Calculated properties

Q: What does HSE06 give for tetragonal MoPdV₂(1 1 0) surface (space group P4/mmm, no. 123) (10.8 Å thick film)?
A: The electron work function is 4.4 eV.

Q: What does r2SCAN+SOC give for orthorhombic BiGaSr(1 1 0) surface (space group Pnma, no. 62) (8.4 Å thick film)?
A: The electron work function is 3.4 eV.

Q: What does PBEsol give for Br substituting for Se in a sheet of Mo2S2SeTe (1 in 6) (remark: doubtful)?
A: The electron work function is 3.7 eV.

Q: What does PBEsol give for rhombohedral Bi₂SbTe(101̄0) surface (space group R3̄m, no. 166) (8.0 Å thick film)?
A: The electron work function is 4.3 eV.

Task: estimate the vdW-DF3-opt2 result for tetragonal MoPd₃(1 0 0) surface (space group I4/mmm, no. 139) (7.7 Å thick film).
Answer: electron work function 5.2 eV

Q: What does r2SCAN give for the (010) surface of Ni5Ge (space group Cmmm) (5.2 Å film)?
A: The electron work function is 4.9 eV.

Task: estimate the PBEsol result for the (11-20) surface of PbSnTe2 (space group R-3m) (11.2 Å film).
Answer: electron work function 4.4 eV

Q: What does r2SCAN+SOC give for tetragonal CoSn₄(1 0 0) surface (space group P4/nbm, no. 125) (6.2 Å thick film)?
A: The electron work function is 4.5 eV.

Q: What does HSE06 give for rhombohedral Ta₆V₇(101̄1) surface (space group R3̄m, no. 166) (8.5 Å thick film)?
A: The electron work function is 4.0 eV.

Q: What does BLYP give for tetragonal CoY₂Zn(1 1 0) surface (space group P4/mmm, no. 123) (7.2 Å thick film)?
A: The electron work function is 2.4 eV.

Q: What does PBEsol give for rhombohedral CN₃Ti₂V₂(112̄0) surface (space group R3̄m, no. 166) (5.9 Å thick film)?
A: The electron work function is 3.8 eV.

Task: estimate the MS-B86bl result for the (110) surface of GaAlBi2 (space group I-42d) (6.7 Å film).
Answer: electron work function 4.3 eV

Task: estimate the r2SCAN result for rhombohedral CSi₄(112̄0) surface (space group R3̄m, no. 166) (5.2 Å thick film).
Answer: electron work function 4.9 eV

Q: What does r2SCAN give for the (100) surface of Au3InSb2 (space group I4/mmm) (7.9 Å film)?
A: The electron work function is 4.7 eV.

Task: estimate the HISS+SOC result for cubic AuZn(0 0 1) surface (space group P2₁3, no. 198) (5.0 Å thick film).
Answer: electron work function 4.7 eV

Task: estimate the r2SCAN result for tetragonal Ta₃VW₂(1 1 0) surface (space group P4/mmm, no. 123) (4.5 Å thick film).
Answer: electron work function 4.6 eV